First-principles data

Ta2Ti2GeSi (P4mm), using the Zr2Ti2GeSi cell parameters
functional: vdW-DF-cx
density of states N(E) averaged over approximately EF ± 0.2 eV: 0.733 states/eV per atom